{"compound": "Fe7Mn3PdNi3", "space_group": "P4mm", "method": "r²SCAN", "remark": "doubtful", "modulus of rigidity (Hill average) [GPa]": 74.38, "modulus of elasticity (Hill average) [GPa]": 191.7, "stiffness matrix element C11 [GPa]": 286.8, "stiffness matrix element C12 [GPa]": 45.52, "stiffness matrix element C13 [GPa]": 124.5, "stiffness matrix element C33 [GPa]": 199.0}
{"compound": "Al2GeTe", "space_group": "I-42d", "system": "at 4 GPa", "method": "PET-OMAD-S (machine-learned potential)", "modulus of rigidity (Hill average) [GPa]": 26.60, "modulus of elasticity (Hill average) [GPa]": 70.84, "stiffness matrix element C11 [GPa]": 92.10, "stiffness matrix element C12 [GPa]": 59.61, "stiffness matrix element C13 [GPa]": 58.24, "stiffness matrix element C33 [GPa]": 94.90}
{"compound": "monoclinic Cl6InSc", "space_group": "No. 5", "method": "PET-OMat-S+D3(BJ) (machine-learned potential)", "modulus of rigidity (Hill average) [GPa]": 7.93, "modulus of elasticity (Hill average) [GPa]": 20.24, "νH": 0.276}
{"compound": "orthorhombic CrHf2MnZr2", "space_group": "No. 63", "method": "PET-OMat-S (machine-learned potential)", "modulus of rigidity (Hill average) [GPa]": 35.53, "modulus of elasticity (Hill average) [GPa]": 95.64, "νH": 0.346, "longitudinal sound speed in the polycrystalline material [km s⁻¹]": 3.975, "aggregate shear-wave velocity VS [km s⁻¹]": 1.930, "Debye temperature from elastic constants [K]": 243.0}
{"compound": "rhombohedral Cs2HgRb2Sb2", "space_group": "No. 166", "system": "with the lattice vectors of Cs2K2HgSb2", "method": "PET-MAD-S 1.6 (machine-learned potential)", "modulus of rigidity (Hill average) [GPa]": 4.85, "modulus of elasticity (Hill average) [GPa]": 12.85, "stiffness matrix element C11 [GPa]": 18.98, "stiffness matrix element C12 [GPa]": 8.92, "stiffness matrix element C13 [GPa]": 6.71, "stiffness matrix element C33 [GPa]": 27.49}
{"compound": "tetragonal Ag5Ti2", "space_group": "No. 139", "method": "EAM (force field)", "modulus of rigidity (Hill average) [GPa]": 29.51, "modulus of elasticity (Hill average) [GPa]": 80.49, "stiffness matrix element C11 [GPa]": 150.1, "stiffness matrix element C12 [GPa]": 55.08, "stiffness matrix element C13 [GPa]": 89.05, "stiffness matrix element C33 [GPa]": 119.8}
{"compound": "trigonal InPd6Y2", "space_group": "No. 164", "method": "SevenNet-0 (machine-learned potential)", "modulus of rigidity (Hill average) [GPa]": 9.06, "modulus of elasticity (Hill average) [GPa]": 26.39, "stiffness matrix element C11 [GPa]": 135.4, "stiffness matrix element C12 [GPa]": 92.52, "stiffness matrix element C13 [GPa]": 87.53, "stiffness matrix element C33 [GPa]": 113.9}
{"compound": "monoclinic AsHg3I3", "space_group": "No. 6", "method": "PET-OMAD-S (machine-learned potential)", "modulus of rigidity (Hill average) [GPa]": 5.79, "modulus of elasticity (Hill average) [GPa]": 15.31, "νH": 0.321, "longitudinal sound speed in the polycrystalline material [km s⁻¹]": 1.802, "aggregate shear-wave velocity VS [km s⁻¹]": 0.925, "Debye temperature from elastic constants [K]": 92.52}
{"compound": "NaZnGa2", "space_group": "Cmcm", "method": "MACE-MPA-0 (machine-learned potential)", "modulus of rigidity (Hill average) [GPa]": 19.77, "modulus of elasticity (Hill average) [GPa]": 50.33, "νH": 0.273, "longitudinal sound speed in the polycrystalline material [km s⁻¹]": 3.612, "aggregate shear-wave velocity VS [km s⁻¹]": 2.018, "Debye temperature from elastic constants [K]": 248.6}
{"compound": "MnPd3", "space_group": "P63/mmc", "method": "PET-OMat-S (machine-learned potential)", "modulus of rigidity (Hill average) [GPa]": 51.36, "modulus of elasticity (Hill average) [GPa]": 138.0, "stiffness matrix element C11 [GPa]": 220.4, "stiffness matrix element C12 [GPa]": 116.6, "stiffness matrix element C13 [GPa]": 101.8, "stiffness matrix element C33 [GPa]": 240.8}
{"compound": "orthorhombic ReTaW5", "space_group": "No. 42", "method": "MACE-MPA-0 (machine-learned potential)", "modulus of rigidity (Hill average) [GPa]": 128.6, "modulus of elasticity (Hill average) [GPa]": 343.2, "νH": 0.335, "longitudinal sound speed in the polycrystalline material [km s⁻¹]": 5.240, "aggregate shear-wave velocity VS [km s⁻¹]": 2.612, "Debye temperature from elastic constants [K]": 344.9}
{"compound": "WFe2Ni", "space_group": "P4/mmm", "method": "LDA", "remark": "doubtful", "modulus of rigidity (Hill average) [GPa]": 172.2, "modulus of elasticity (Hill average) [GPa]": 439.0, "stiffness matrix element C11 [GPa]": 500.2, "stiffness matrix element C12 [GPa]": 206.9, "stiffness matrix element C13 [GPa]": 263.7, "stiffness matrix element C33 [GPa]": 453.6}
{"compound": "orthorhombic Fe3Mo", "space_group": "No. 63", "method": "MACE-MPA-0 (machine-learned potential)", "modulus of rigidity (Hill average) [GPa]": 69.20, "modulus of elasticity (Hill average) [GPa]": 184.9, "νH": 0.336, "longitudinal sound speed in the polycrystalline material [km s⁻¹]": 5.669, "aggregate shear-wave velocity VS [km s⁻¹]": 2.819, "Debye temperature from elastic constants [K]": 405.2}
{"compound": "tetragonal AlNaS2", "space_group": "No. 122", "method": "PET-OMat-S (machine-learned potential)", "modulus of rigidity (Hill average) [GPa]": 12.70, "modulus of elasticity (Hill average) [GPa]": 34.20, "stiffness matrix element C11 [GPa]": 75.62, "stiffness matrix element C12 [GPa]": 26.67, "stiffness matrix element C13 [GPa]": 33.23, "stiffness matrix element C33 [GPa]": 33.06}
{"compound": "vacancy-ordered double perovskite Cl6Cs2Sn", "method": "r²SCAN", "modulus of rigidity (Hill average) [GPa]": 6.41, "modulus of elasticity (Hill average) [GPa]": 16.28, "stiffness matrix element C11 [GPa]": 18.03, "stiffness matrix element C12 [GPa]": 8.69, "stiffness matrix element C44 [GPa]": 7.93}
{"compound": "monoclinic Be2Cl3I", "space_group": "No. 8", "method": "MACE-MPA-0+D3(BJ) (machine-learned potential)", "modulus of rigidity (Hill average) [GPa]": 4.04, "modulus of elasticity (Hill average) [GPa]": 10.60, "νH": 0.311}
{"compound": "rhombohedral LiRu3Y2", "space_group": "No. 166", "method": "PET-OMat-S (machine-learned potential)", "modulus of rigidity (Hill average) [GPa]": 22.58, "modulus of elasticity (Hill average) [GPa]": 63.61, "stiffness matrix element C11 [GPa]": 173.1, "stiffness matrix element C12 [GPa]": 152.2, "stiffness matrix element C13 [GPa]": 64.80, "stiffness matrix element C33 [GPa]": 158.3}
{"compound": "monoclinic N2NbTa", "space_group": "No. 7", "method": "PET-MAD-S 1.6 (machine-learned potential)", "modulus of rigidity (Hill average) [GPa]": 222.8, "modulus of elasticity (Hill average) [GPa]": 526.4, "νH": 0.181, "longitudinal sound speed in the polycrystalline material [km s⁻¹]": 7.038, "aggregate shear-wave velocity VS [km s⁻¹]": 4.390, "Debye temperature from elastic constants [K]": 650.7}
{"compound": "trigonal C2Lu3", "space_group": "No. 164", "method": "PET-MAD-S 1.6 (machine-learned potential)", "modulus of rigidity (Hill average) [GPa]": 44.92, "modulus of elasticity (Hill average) [GPa]": 111.2, "stiffness matrix element C11 [GPa]": 169.7, "stiffness matrix element C12 [GPa]": 40.85, "stiffness matrix element C13 [GPa]": 47.65, "stiffness matrix element C33 [GPa]": 73.10}
{"compound": "RbLiWO4", "space_group": "P63", "system": "on the lattice of RbLiCrO4", "method": "GGA-PBEsol", "modulus of rigidity (Hill average) [GPa]": 10.08, "modulus of elasticity (Hill average) [GPa]": 28.13, "stiffness matrix element C11 [GPa]": 50.41, "stiffness matrix element C12 [GPa]": 42.21, "stiffness matrix element C13 [GPa]": 35.96}
{"compound": "monoclinic AlBGaP3", "space_group": "No. 8", "system": "with the lattice vectors of GaAlBAs3", "method": "PET-OMAD-S (machine-learned potential)", "modulus of rigidity (Hill average) [GPa]": 51.68, "modulus of elasticity (Hill average) [GPa]": 118.2, "νH": 0.143, "longitudinal sound speed in the polycrystalline material [km s⁻¹]": 6.588, "aggregate shear-wave velocity VS [km s⁻¹]": 4.251, "Debye temperature from elastic constants [K]": 517.0}
{"compound": "ZrW3", "space_group": "Immm", "method": "EAM (force field)", "modulus of rigidity (Hill average) [GPa]": 116.4, "modulus of elasticity (Hill average) [GPa]": 301.0, "νH": 0.293, "longitudinal sound speed in the polycrystalline material [km s⁻¹]": 5.018, "aggregate shear-wave velocity VS [km s⁻¹]": 2.717, "Debye temperature from elastic constants [K]": 351.6}
{"compound": "trigonal CN4Ta3Zr2", "space_group": "No. 156", "method": "PET-OMat-S (machine-learned potential)", "modulus of rigidity (Hill average) [GPa]": 154.8, "modulus of elasticity (Hill average) [GPa]": 388.4, "stiffness matrix element C11 [GPa]": 478.3, "stiffness matrix element C12 [GPa]": 135.8, "stiffness matrix element C13 [GPa]": 134.2, "stiffness matrix element C33 [GPa]": 620.6}
{"compound": "cubic Ag7Ge", "space_group": "No. 225", "method": "GFN1-xTB (tight binding)", "modulus of rigidity (Hill average) [GPa]": 18.25, "modulus of elasticity (Hill average) [GPa]": 51.82, "stiffness matrix element C11 [GPa]": 122.5, "stiffness matrix element C12 [GPa]": 100.4, "stiffness matrix element C44 [GPa]": 25.55, "νH": 0.420}
{"compound": "monoclinic Al5As2P2Sb", "space_group": "No. 5", "system": "with the lattice vectors of Ga5P2As2Sb", "method": "MACE-MPA-0 (machine-learned potential)", "modulus of rigidity (Hill average) [GPa]": 37.38, "modulus of elasticity (Hill average) [GPa]": 96.50, "νH": 0.291, "longitudinal sound speed in the polycrystalline material [km s⁻¹]": 6.184, "aggregate shear-wave velocity VS [km s⁻¹]": 3.358, "Debye temperature from elastic constants [K]": 389.6}
{"compound": "rhombohedral AgCuSn6", "space_group": "No. 148", "method": "PET-OMat-S (machine-learned potential)", "modulus of rigidity (Hill average) [GPa]": 4.08, "modulus of elasticity (Hill average) [GPa]": 11.86, "stiffness matrix element C11 [GPa]": 56.24, "stiffness matrix element C12 [GPa]": 51.38, "stiffness matrix element C13 [GPa]": 35.34, "stiffness matrix element C33 [GPa]": 42.34}
{"compound": "monoclinic Ag3Ca2O6Ru", "space_group": "No. 12", "method": "MACE-MPA-0 (machine-learned potential)", "modulus of rigidity (Hill average) [GPa]": 28.91, "modulus of elasticity (Hill average) [GPa]": 77.92, "νH": 0.348, "longitudinal sound speed in the polycrystalline material [km s⁻¹]": 4.780, "aggregate shear-wave velocity VS [km s⁻¹]": 2.310, "Debye temperature from elastic constants [K]": 311.1}
{"compound": "Bi2Sb4SeTe8", "space_group": "P3m1", "method": "PET-OMat-S+D3(BJ) (machine-learned potential)", "modulus of rigidity (Hill average) [GPa]": 17.65, "modulus of elasticity (Hill average) [GPa]": 45.02, "stiffness matrix element C11 [GPa]": 60.17, "stiffness matrix element C12 [GPa]": 17.31, "stiffness matrix element C13 [GPa]": 26.08, "stiffness matrix element C33 [GPa]": 42.31}
{"compound": "tetragonal MgN5Zr4", "space_group": "No. 87", "method": "PET-OMat-S (machine-learned potential)", "modulus of rigidity (Hill average) [GPa]": 151.3, "modulus of elasticity (Hill average) [GPa]": 369.4, "stiffness matrix element C11 [GPa]": 433.3, "stiffness matrix element C12 [GPa]": 117.6, "stiffness matrix element C13 [GPa]": 103.9, "stiffness matrix element C33 [GPa]": 471.1}
{"compound": "hexagonal BaGe3O4", "space_group": "No. 190", "system": "with the lattice vectors of BaSn3O4", "method": "MACE-MPA-0 (machine-learned potential)", "modulus of rigidity (Hill average) [GPa]": 13.01, "modulus of elasticity (Hill average) [GPa]": 32.06, "stiffness matrix element C11 [GPa]": 23.53, "stiffness matrix element C12 [GPa]": 12.68, "stiffness matrix element C13 [GPa]": 9.95, "stiffness matrix element C33 [GPa]": 90.98}
{"compound": "rhombohedral CSY2", "space_group": "No. 166", "method": "PET-MAD-S 1.6 (machine-learned potential)", "modulus of rigidity (Hill average) [GPa]": 76.77, "modulus of elasticity (Hill average) [GPa]": 182.9, "stiffness matrix element C11 [GPa]": 199.6, "stiffness matrix element C12 [GPa]": 40.53, "stiffness matrix element C13 [GPa]": 53.51, "stiffness matrix element C33 [GPa]": 194.1}
{"compound": "Li2FeO4", "space_group": "Cmcm", "method": "PET-OMat-S (machine-learned potential)", "remark": "not the ground state", "modulus of rigidity (Hill average) [GPa]": 22.40, "modulus of elasticity (Hill average) [GPa]": 58.62, "νH": 0.308, "longitudinal sound speed in the polycrystalline material [km s⁻¹]": 5.272, "aggregate shear-wave velocity VS [km s⁻¹]": 2.775, "Debye temperature from elastic constants [K]": 416.6}